Simulation summary

Compound	Case	Functional	Remark	Maxwellian electron-impact ionization rate coefficient at T_e = 2 eV [m³/s]	Maxwellian electron-impact ionization rate coefficient at T_e = 3 eV [m³/s]	Maxwellian electron-impact ionization rate coefficient at T_e = 5 eV [m³/s]	Maxwellian electron-impact ionization rate coefficient at T_e = 10 eV [m³/s]
gaseous MgH(OEt)	name: ethoxohydridomagnesium	binary-encounter-Bethe (BEB) theory on Hartree-Fock orbitals with an ωB97M-V threshold	not checked against measurements	4.9e-16	3.4e-15	1.9e-14	8.6e-14
gaseous HfCpBr	name: bromo(cyclopentadienyl)hafnium	binary-encounter-Bethe (BEB) theory on Hartree-Fock orbitals with an ωB97M-V threshold	not checked against measurements; Hartree-Fock's electronic state may differ from DFT's; a ground state's spin is unsure; spin-contaminated	1.8e-15	9.2e-15	4.2e-14	1.7e-13
gaseous Mo(SiH3)F5	name: pentafluoro(silyl)molybdenum	binary-encounter-Bethe (BEB) theory on Hartree-Fock orbitals with an ωB97M-V threshold	not checked against measurements; Hartree-Fock's electronic state may differ from DFT's	7e-17	7.7e-16	7.1e-15	5.2e-14
gaseous Ga(OAc)2	name: bis(acetato)gallium	binary-encounter-Bethe (BEB) theory on Hartree-Fock orbitals with an ωB97M-V threshold	not checked against measurements	2.8e-16	2.1e-15	1.4e-14	8.7e-14
gaseous InMe2(nBu)	name: butyldimethylindium	binary-encounter-Bethe (BEB) theory on Hartree-Fock orbitals with an ωB97M-V threshold	not checked against measurements	5.8e-16	4.3e-15	2.7e-14	1.4e-13
gaseous OsBr	name: osmium monobromide	binary-encounter-Bethe (BEB) theory on Hartree-Fock orbitals with an ωB97M-V threshold	not checked against measurements; its ionization threshold is unsure; Hartree-Fock's electronic state may differ from DFT's	5.1e-16	3.6e-15	2e-14	8.6e-14
gaseous BH(OH)2	name: dihydroxyborane	binary-encounter-Bethe (BEB) theory on Hartree-Fock orbitals with an ωB97M-V threshold	not checked against measurements	4.7e-17	5.4e-16	4.6e-15	3e-14
gaseous GaH2(SiMe3)	name: dihydrido(trimethylsilyl)gallium	binary-encounter-Bethe (BEB) theory on Hartree-Fock orbitals with an ωB97M-V threshold	not checked against measurements	4.8e-16	3.6e-15	2.3e-14	1.2e-13
gaseous Mg(vinyl)2	name: divinylmagnesium	binary-encounter-Bethe (BEB) theory on Hartree-Fock orbitals with an ωB97M-V threshold	not checked against measurements	7.6e-16	4.9e-15	2.6e-14	1.1e-13
gaseous iPr-fmd	name: the neutral radical of the N,N'-diisopropylformamidinato ligand	binary-encounter-Bethe (BEB) theory on Hartree-Fock orbitals with an ωB97M-V threshold	not checked against measurements	2.9e-16	2.7e-15	2.1e-14	1.3e-13
gaseous InCl3(NH3)	name: amminetrichloroindium	binary-encounter-Bethe (BEB) theory on Hartree-Fock orbitals with an ωB97M-V threshold	not checked against measurements	3.1e-16	3e-15	2.1e-14	1.1e-13
gaseous SnH2(CF3)	name: dihydrido(trifluoromethyl)tin	binary-encounter-Bethe (BEB) theory on Hartree-Fock orbitals with an ωB97M-V threshold	not checked against measurements	2.3e-16	1.6e-15	9.8e-15	5.1e-14